Simulation summary

monoclinic RbSnCl2F in Cm, No. 8 / HSE06 / computed band-gap energy: 5.01 eV
TiSe2 in R-3m / r²SCAN+D4 / formation energy: -1.30 eV atom⁻¹
rhombohedral Cd2SI2 in R-3m, No. 166 / r²SCAN+rVV10 / computed Kane energy E_P of the lowest direct interband transition: 0.00 eV / computed optical absorption edge minus bandgap: 0.60 eV
KNa5H4F2 in P-3m1 / the Bethe-Salpeter equation (on r²SCAN's bands) / BSE binding energy of the lowest singlet exciton: 1.245 eV / E(first bright exciton) − E(S_1): 70 meV / energy of the first non-dark singlet exciton relative to the lowest singlet: 70 meV / singlet–triplet exchange splitting of the lowest exciton: 503.7 meV